formula  space group  functional  remark  energy of mixing from PbTe and SnTe in the Fm-3m structure [meV/atom]
Sn3PbTe4  Pm-3m, no. 221  WC  -  4.650
SnPb3Te4  Pm-3m, no. 221  HSE06  doubtful: it includes the strain energy of another functional's geometry  5.695